Calculated properties

wurtzite GaN, magnesium substitutional on gallium paired with a calcium substitutional on gallium, charge -1, spin 1/2, about Cs symmetry, nucleus: Ga with 4 N at 1.94 to 1.95 Å, 3.35 Å from the atom with the most spin; DD-PBE0 on HSE06 geometries; e²qQ/h for ⁶⁹Ga 3.98 MHz; spin density integrated over the atom's Voronoi cell -0.002 electrons